First-principles data

[LAK] Cr6C5 (No. 12) (remark: doubtful: it includes the strain energy of another functional's geometry): formation energy = 0.35 eV atom⁻¹